[OFR2] Ti2Mo in I4/mmm: theoretical band gap = 0.00 eV
[HSE06] Ag4CdGe2S7 in Cc: theoretical band gap = 1.85 eV